{"compound": "Cs2Rb2AuI2Cl", "space_group": "P2/m", "method": "r2SCAN+D4", "formation energy per atom [eV atom⁻¹]": -1.6}
{"compound": "LiSbF6", "space_group": "No. 225", "method": "r2SCAN", "formation energy per atom [eV atom⁻¹]": -2.7}
{"compound": "LaY3P4", "space_group": "No. 221", "method": "HSE06", "remark": "doubtful: it includes the strain energy of another functional's geometry", "formation energy per atom [eV atom⁻¹]": -1.8}
{"compound": "ScAgTe2", "space_group": "No. 113", "method": "PBEsol", "formation energy per atom [eV atom⁻¹]": -0.8}
{"compound": "In4AlAs2Sb3", "space_group": "Cm", "method": "r2SCAN", "formation energy per atom [eV atom⁻¹]": -0.3}
{"compound": "Cs2LaAgBr6", "space_group": "Fm-3m", "method": "PBEsol", "formation energy per atom [eV atom⁻¹]": -1.7}
{"compound": "YCuGa5", "space_group": "No. 123", "method": "PBEsol", "formation energy per atom [eV atom⁻¹]": -0.4}
{"compound": "In2AlNSb2", "space_group": "I-4m2", "method": "WC", "remark": "doubtful: it includes the strain energy of another functional's geometry", "formation energy per atom [eV atom⁻¹]": 0.2}
{"compound": "VMoPt4", "space_group": "Pmmm", "method": "PBEsol", "formation energy per atom [eV atom⁻¹]": -0.5}
{"compound": "CaMg3Zn", "space_group": "No. 107", "method": "LAK", "remark": "doubtful: it includes the strain energy of another functional's geometry", "formation energy per atom [eV atom⁻¹]": 0.0}
{"compound": "MgBi2O6", "space_group": "No. 12", "method": "r2SCAN+D3(BJ)", "formation energy per atom [eV atom⁻¹]": -1.2}
{"compound": "Hf3S5Se", "space_group": "R3", "method": "HSE06+D3(BJ)", "formation energy per atom [eV atom⁻¹]": -1.8}
{"compound": "Ti3WAu2", "space_group": "P4/mmm", "method": "TM", "remark": "doubtful: it includes the strain energy of another functional's geometry", "formation energy per atom [eV atom⁻¹]": -0.3}
{"compound": "CdHfZn4", "space_group": "No. 191", "method": "r2SCAN", "formation energy per atom [eV atom⁻¹]": -0.2}
{"compound": "ordered Ga0.5Al0.5BAs2", "space_group": "No. 38", "method": "HSE06", "formation energy per atom [eV atom⁻¹]": -0.1}
{"compound": "VPt2S6", "space_group": "No. 12", "method": "r2SCAN", "remark": "doubtful: it includes the strain energy of another functional's geometry", "formation energy per atom [eV atom⁻¹]": -0.6}